Within DFT-r2SCAN, monoclinic AsBiGdO18V5 [C2] is found to have a bulk elastic modulus of 47 GPa.
Within DFT-r2SCAN, PbBi2V2MoO12 [P-4] is found to have a computed band gap of 2.13 eV.
hexagonal As3LiSr2Zn2 [P6_3/mmc] was studied in r2SCAN+rVV10, where its net magnetization equals 0.00 μB/atom.
tetragonal As3HfZr2 [I4/mmm] was studied in DFT-r2SCAN, where its mean atomic volume equals 20.1 Å³/atom.
Within r2SCAN+rVV10, orthorhombic Si6TaW2 [C222] is found to have a D_calc of 9.73 g cm⁻³, an E_compound − E_competing phases of 54 meV/atom, a cohesive energy of the solid of 6.33 eV atom⁻¹ and a total DOS at the Fermi energy of 0.21 per eV per atom.
Within r2SCAN+U, monoclinic N2NiO6 [P2_1/c] is found to have a formation energy per atom of -0.59 eV atom⁻¹. Experimentally, N2NiO6 (phase not stated) has a formation enthalpy of -99.2 kcal/mol (298 K).
monoclinic AlCuP4Si2 [Pc] was studied in DFT-r2SCAN, where its net magnetization equals 0.00 μB/atom.
Within r2SCAN+D4, a (0001)-oriented surface of trigonal CuTe [P-3m1] is found to have a WF of 5.12 eV.
Within vdW-DF3-opt2, PbIF [P4/nmm] is found to have a net magnetization of 0.00 μB/atom.
Ta2FeOsAl2 [Cmcm] was studied in r2SCAN, from the Fermi surface, where its mean intraband plasma frequency equals 2.59 eV.
A (0001)-oriented surface of trigonal C3MgO6Ti6 [P-31m] was studied in DFT-r2SCAN, where its specific surface energy equals 0.95 J/m2.
Within r2SCAN+rVV10, rhombohedral KNbSe2 [R3m] is found to have a bulk elastic modulus of 67 GPa.